Computed values

[DFT-PBEsol] hexagonal PtCo3Ge2 (P-6m2): mean atomic volume = 12.4 Å³ per atom
[PET-OMat-S (machine-learned potential)] Mg2CdHgTe4 (I-4), -1.5% biaxial strain in the (001) plane: mean atomic volume = 35.1 Å³ per atom